Calculations on the C-Nb pair (C(O)–Nb(Hf)) in baddeleyite-type hafnium oxide (charge +2, spin 1/2, on the O site with 3 Hf at a mean 2.08 Å, about C1 symmetry, nucleus: O with 1 Nb at 2.13 Å and 3 Hf at 2.13 to 2.33 Å, 2.76 Å from the atom with the most spin) with DD-PBE0 on HSE06 geometries yield an isotropic part of the ¹⁷O hyperfine tensor of -5.86 MHz, a ¹⁷O dipolar hyperfine coupling T (A∥ = a_iso + 2T) of -2.81 MHz, a ¹⁷O quadrupolar coupling constant CQ of 1.14 MHz and a Voronoi spin population of the atom of 0.018 electrons.